r2SCAN meta-GGA gives wurtzite GaN doped with 25% Gd on the cation sites (cell relaxed to zero stress, single Ga36Gd12N48 SQS, all units switched together via the layered hexagonal phase) a spontaneous polarization P_s (half the switched charge along c) of 113.4 μC cm⁻².

DFT (PBEsol) predicts that wz-AlN with B on 8.33% of all cation sites, ordered into alternate cation layers along c (mechanically free, Al44B4N48 cell, homogeneous polarity inversion along the layered hexagonal pathway) has a spontaneous polarization P_s (half the switched charge along c) of 138.0 μC cm⁻².

DFT (PBEsol) gives wurtzite GaN doped with 16.7% B on the cation sites ((0001)-oriented film at +3% epitaxial strain, biaxial, one Ga40B8N48 special quasirandom structure, uniform switching through the hexagonal layered (h-BN-type) phase) a spontaneous polarization P_s (half the switched charge along c) of 134.2 μC cm⁻².

DFT (PBEsol) predicts that wurtzite AlN doped with 33.3% Gd on the cation sites ((0001)-oriented film at +1% epitaxial strain, biaxial, one Al32Gd16N48 special quasirandom structure, uniform switching through the hexagonal layered (h-BN-type) phase) has a spontaneous polarization P_s (half the switched charge along c) of 101.5 μC cm⁻².

r2SCAN meta-GGA gives wurtzite AlN with Sc on 16.7% of the cation sites (stress-free, one quasi-random Al40Sc8N48 cell, uniform polarization reversal through the layered hexagonal structure) a spontaneous polarization P_s (half the switched charge along c) of 123.5 μC cm⁻².

DFT (PBEsol) gives wurtzite Ga0.75Sc0.25N with Y on 8.33% of the cation sites (stress-free, one quasi-random Ga32Sc12Y4N48 cell, uniform polarization reversal through the layered hexagonal structure) a spontaneous polarization P_s (half the switched charge along c) of 113.0 μC cm⁻².

r2SCAN+rVV10 gives wurtzite AlN doped with 8.33% Ga on the cation sites (cell relaxed to zero stress, single Al44Ga4N48 SQS, all units switched together via the layered hexagonal phase) a spontaneous polarization P_s (half the switched charge along c) of 135.3 μC cm⁻², a mean anion–cation relative displacement of 1.188 Å and a Z* of an anion averaged over its travel of -2.97 e.

r2SCAN meta-GGA predicts that wurtzite AlN doped with 4.17% B on the cation sites ((0001)-oriented film at 0% epitaxial strain, biaxial, one Al46B2N48 special quasirandom structure, uniform switching through the hexagonal layered (h-BN-type) phase) has a spontaneous polarization P_s (half the switched charge along c) of 136.8 μC cm⁻².

r2SCAN meta-GGA gives wurtzite GaN doped with 8.33% Sc on the cation sites ((0001)-oriented film at 0% epitaxial strain, biaxial, one Ga44Sc4N48 special quasirandom structure, uniform switching through the hexagonal layered (h-BN-type) phase) a spontaneous polarization P_s (half the switched charge along c) of 129.8 μC cm⁻².

r2SCAN+rVV10 predicts that Sc-doped wurtzite GaN with Sc on 50% of cation sites, filling adjacent (0001) planes one after another (mechanically free, Ga24Sc24N48 cell, homogeneous polarity inversion along the layered hexagonal pathway) has a spontaneous polarization P_s (half the switched charge along c) of 114.5 μC cm⁻², a mean anion–cation relative displacement of 1.238 Å and a Z* of an anion averaged over its travel of -2.95 e.

r2SCAN+rVV10 gives wurtzite ZnO with Mg on 25% of the cation sites, with the dopants filling adjacent basal planes in turn (stress-free, Zn36Mg12O48 cell, uniform polarization reversal through the layered hexagonal structure) a spontaneous polarization P_s (half the switched charge along c) of 82.7 μC cm⁻², a mean anion–cation relative displacement of 1.206 Å and a Z* of an anion averaged over its travel of -2.01 e.

r2SCAN+rVV10 gives wurtzite ZnO with Mg on 33.3% of the cation sites ((0001) film at +3% biaxial strain, one quasi-random Zn32Mg16O48 cell, uniform polarization reversal through the layered hexagonal structure) a spontaneous polarization P_s (half the switched charge along c) of 67.1 μC cm⁻², a mean anion–cation relative displacement of 0.957 Å and a Z* of an anion averaged over its travel of -2.09 e.

r2SCAN meta-GGA gives GaN in the B4 (wurtzite) structure (biaxially strained (+3%) (0001) film, coherent polarization reversal through the layered hexagonal phase) a spontaneous polarization P_s (half the switched charge along c) of 122.9 μC cm⁻².

r2SCAN meta-GGA gives Sc-doped wurtzite AlN with Sc on 25% of cation sites, filling adjacent (0001) planes one after another (mechanically free, Al36Sc12N48 cell, homogeneous polarity inversion along the layered hexagonal pathway) a spontaneous polarization P_s (half the switched charge along c) of 123.9 μC cm⁻².

r2SCAN+rVV10 gives ZnO in the B4 (wurtzite) structure (biaxially strained (+3%) (0001) film, coherent polarization reversal through the layered hexagonal phase) a spontaneous polarization P_s (half the switched charge along c) of 72.1 μC cm⁻², a mean anion–cation relative displacement of 1.034 Å and a Z* of an anion averaged over its travel of -2.09 e.

DFT (PBEsol) predicts that wurtzite Al0.75Sc0.25N doped with 2.08% B on the cation sites (cell relaxed to zero stress, single Al35Sc12BN48 SQS, all units switched together via the layered hexagonal phase) has a spontaneous polarization P_s (half the switched charge along c) of 115.1 μC cm⁻².

r2SCAN meta-GGA predicts that wurtzite GaN doped with 16.7% Sc on the cation sites ((0001)-oriented film at -3% epitaxial strain, biaxial, one Ga40Sc8N48 special quasirandom structure, uniform switching through the hexagonal layered (h-BN-type) phase) has a spontaneous polarization P_s (half the switched charge along c) of 138.9 μC cm⁻².

r2SCAN meta-GGA gives wurtzite ZnO with Mg on 66.7% of the cation sites (stress-free, one quasi-random Mg32Zn16O48 cell, uniform polarization reversal through the layered hexagonal structure) a spontaneous polarization P_s (half the switched charge along c) of 78.5 μC cm⁻².

DFT (PBEsol) gives wurtzite AlN doped with 16.7% Gd on the cation sites ((0001)-oriented film at -2% epitaxial strain, biaxial, one Al40Gd8N48 special quasirandom structure, uniform switching through the hexagonal layered (h-BN-type) phase) a spontaneous polarization P_s (half the switched charge along c) of 130.7 μC cm⁻².

DFT (PBEsol) predicts that wurtzite AlN doped with 8.33% Gd on the cation sites ((0001)-oriented film at -1% epitaxial strain, biaxial, one Al44Gd4N48 special quasirandom structure, uniform switching through the hexagonal layered (h-BN-type) phase) has a spontaneous polarization P_s (half the switched charge along c) of 131.3 μC cm⁻².

r2SCAN meta-GGA gives wurtzite GaN with Mg on 8.33% of the cation sites and O on 8.33% of the anion sites (cell relaxed to zero stress, single Ga44Mg4N44O4 SQS, all units switched together via the layered hexagonal phase) a spontaneous polarization P_s (half the switched charge along c) of 127.8 μC cm⁻².

DFT-LDA gives wurtzite AlN doped with 12.5% Sc on the cation sites (cell relaxed to zero stress, single Al42Sc6N48 SQS, all units switched together via the layered hexagonal phase) a spontaneous polarization P_s (half the switched charge along c) of 127.4 μC cm⁻².

DFT (PBEsol) gives wurtzite Al0.75Sc0.25N doped with 8.33% Y on the cation sites ((0001)-oriented film at 0% epitaxial strain, biaxial, one Al32Sc12Y4N48 special quasirandom structure, uniform switching through the hexagonal layered (h-BN-type) phase) a spontaneous polarization P_s (half the switched charge along c) of 107.0 μC cm⁻².

r2SCAN meta-GGA predicts that wurtzite AlN with Y on 25% of the cation sites, with the dopants filling whole columns along c (stress-free, Al36Y12N48 cell, uniform polarization reversal through the layered hexagonal structure) has a spontaneous polarization P_s (half the switched charge along c) of 112.2 μC cm⁻².